tetragonal CuAl2(101)/tetragonal MgF2(100) contact
functional: r²SCAN+rVV10 with HSE06 band edges
remark: this method failed a lab check: a barrier's change between two metals on one substrate
electron barrier: 2.33 eV
hole barrier: 7.30 eV

tetragonal WSi2(110)/monoclinic LaNbO4(010) contact
functional: r²SCAN+rVV10 with HSE06 band edges
remark: this method failed a lab check: a barrier's change between two metals on one substrate
electron barrier: 0.647 eV
hole barrier: 4.61 eV

Pmmn CuTe(001) on P63/mmc WS2(0001)
functional: r²SCAN+rVV10 with HSE06 band edges
remark: this method failed a lab check: a barrier's change between two metals on one substrate
electron barrier: 0.966 eV
hole barrier: 0.538 eV

cubic Na(110)/rhombohedral CuAlO2(01-12) contact
functional: r²SCAN+rVV10 with HSE06 band edges
remark: this method failed a lab check: a barrier's change between two metals on one substrate
electron barrier: 0.616 eV
hole barrier: 2.88 eV

ZrO2-terminated BaZrO3(001) (cubic perovskite type) covered by NiAl(110)
functional: r²SCAN+rVV10 with HSE06 band edges
electron barrier: 1.38 eV

BeAl2O4(100) (olivine type) covered by Al(111)
functional: r²SCAN+rVV10 with HSE06 band edges
electron barrier: 4.09 eV

Er on ZnS(110)
functional: r²SCAN with HSE06 band edges
remark: this method failed a lab check: a barrier's change between two contacts on one III–V crystal; this method failed a lab check: a barrier's change between two nitrides or other such compounds on Si or Ge; 4f levels left out
electron barrier: 0.614 eV
hole barrier: 2.74 eV

tetragonal CoPt(001)/tetragonal BaHfN2(001) contact
functional: r²SCAN+rVV10 with HSE06 band edges
remark: this method failed a lab check: a barrier's change between two metals on one substrate
electron barrier: 1.80 eV
hole barrier: 0.341 eV

orthorhombic CuSe2(010)/rhombohedral RbIO3(11-20) contact
functional: r²SCAN+rVV10 with HSE06 band edges
remark: this method failed a lab check: a barrier's change between two metals on one substrate
electron barrier: 1.70 eV
hole barrier: 1.89 eV

P21/m Ta2Se3(10-1) on Fm-3m HfO2(110)
functional: r²SCAN+rVV10 with HSE06 band edges
remark: this method failed a lab check: a barrier's change between two metals on one substrate
electron barrier: 1.40 eV
hole barrier: 4.03 eV

Fm-3m Au(111) on Ibam SiSe2(110), fit 4
functional: r²SCAN+rVV10 with HSE06 band edges
remark: this method failed a lab check: a barrier's change between two metals on one substrate
electron barrier: 0.808 eV
hole barrier: 1.85 eV

TaN(11-20) (P-62m)/rhombohedral LiNbO3(11-20) contact
functional: r²SCAN+rVV10 with HSE06 band edges
remark: this method failed a lab check: a barrier's change between two metals on one substrate
electron barrier: 0.797 eV
hole barrier: 4.24 eV

cubic HoTe(100)/rhombohedral BaTiF6(11-20) contact
functional: r²SCAN+rVV10 with HSE06 band edges
remark: this method failed a lab check: a barrier's change between two metals on one substrate; 4f levels left out
electron barrier: 0.535 eV
hole barrier: 6.10 eV

cubic TiIr3(110)/cubic AlSb(110) contact
functional: r²SCAN+rVV10 with HSE06 band edges
remark: this method failed a lab check: a barrier's change between two metals on one substrate
electron barrier: 1.12 eV
hole barrier: 0.434 eV

P63/mmc TaS2(0001) on I-42d CuPN2(100)
functional: r²SCAN+rVV10 with HSE06 band edges
remark: this method failed a lab check: a barrier's change between two metals on one substrate
electron barrier: 2.18 eV
hole barrier: 1.11 eV

RhGe on AlP(001)
functional: r²SCAN with HSE06 band edges
remark: this method failed a lab check: a barrier's change between two contacts on one III–V crystal; this method failed a lab check: a barrier's change between two nitrides or other such compounds on Si or Ge
electron barrier: 0.756 eV
hole barrier: 1.50 eV

cubic TaN(100)/cubic KCl(100) contact
functional: r²SCAN+rVV10 with HSE06 band edges
remark: this method failed a lab check: a barrier's change between two metals on one substrate
electron barrier: 0.888 eV
hole barrier: 5.71 eV

hexagonal MoP(10-11)/orthorhombic AgCd2GaS4(010) contact
functional: r²SCAN+rVV10 with HSE06 band edges
remark: this method failed a lab check: a barrier's change between two metals on one substrate
electron barrier: 0.726 eV
hole barrier: 1.50 eV

hexagonal V2AlC(0001)/cubic ScNiSb(110) contact
functional: r²SCAN+rVV10 with HSE06 band edges
remark: this method failed a lab check: a barrier's change between two metals on one substrate
electron barrier: 0.164 eV
hole barrier: 0.196 eV

Cd(10-10)–1L-ZrSe3 interface
functional: r²SCAN+rVV10 with HSE06 band edges
remark: the sheet didn't stay whole; this method failed a lab check: a barrier's change between two contacts, against spectra
electron barrier: 0.441 eV
hole barrier: 0.783 eV

cubic VRh3(100)/orthorhombic Y3TaO7(010) contact
functional: r²SCAN+rVV10 with HSE06 band edges
remark: this method failed a lab check: a barrier's change between two metals on one substrate
electron barrier: 2.37 eV
hole barrier: 2.70 eV

rhombohedral NiS(02-21)/cubic LiAlSi(110) contact
functional: r²SCAN+rVV10 with HSE06 band edges
remark: this method failed a lab check: a barrier's change between two metals on one substrate
electron barrier: 0.251 eV
hole barrier: 0.213 eV

cubic Al(111)/tetragonal GdVO4(100) contact
functional: r²SCAN+rVV10 with HSE06 band edges
remark: this method failed a lab check: a barrier's change between two metals on one substrate; 4f levels left out
electron barrier: 0.394 eV
hole barrier: 4.07 eV

orthorhombic Pd3B(001)/tetragonal Cu2S(100) contact
functional: r²SCAN+rVV10 with HSE06 band edges
remark: this method failed a lab check: a barrier's change between two metals on one substrate
electron barrier: 0.478 eV
hole barrier: 0.839 eV

Fm-3m NbN(100) on R-3 Te4O9(0001)
functional: r²SCAN+rVV10 with HSE06 band edges
remark: this method failed a lab check: a barrier's change between two metals on one substrate
electron barrier: 0.544 eV
hole barrier: 3.08 eV

Im-3m Mo(111) on P-3m1 Nd2O2S(0001)
functional: r²SCAN+rVV10 with HSE06 band edges
remark: this method failed a lab check: a barrier's change between two metals on one substrate; 4f levels left out
electron barrier: 0.928 eV
hole barrier: 2.96 eV

ZrC on GaAs(110)
functional: r²SCAN with HSE06 band edges
remark: this method failed a lab check: a barrier's change between two contacts on one III–V crystal; this method failed a lab check: a barrier's change between two nitrides or other such compounds on Si or Ge
electron barrier: 0.424 eV
hole barrier: 0.801 eV

Y(0001)–1L-InSe interface
functional: r²SCAN+rVV10 with HSE06 band edges
remark: the sheet didn't stay whole; this method failed a lab check: a barrier's change between two contacts, against spectra
electron barrier: 0.880 eV
hole barrier: 1.53 eV

hexagonal Hf(10-10)/orthorhombic Cu2ZnSiS4(110) contact
functional: r²SCAN+rVV10 with HSE06 band edges
remark: this method failed a lab check: a barrier's change between two metals on one substrate
electron barrier: 1.07 eV
hole barrier: 1.63 eV

RuAl(110)–1L-PtS2 interface
functional: r²SCAN+rVV10 with HSE06 band edges
remark: the sheet didn't stay whole; this method failed a lab check: a barrier's change between two contacts, against spectra
electron barrier: 1.16 eV
hole barrier: 1.49 eV

cubic Ta(100)/cubic BaS(100) contact
functional: r²SCAN+rVV10 with HSE06 band edges
remark: this method failed a lab check: a barrier's change between two metals on one substrate
electron barrier: 0.132 eV
hole barrier: 2.93 eV

WO3(010) (monoclinic tungsten trioxide type) covered by Pt(111)
functional: r²SCAN+rVV10 with HSE06 band edges
electron barrier: 0.134 eV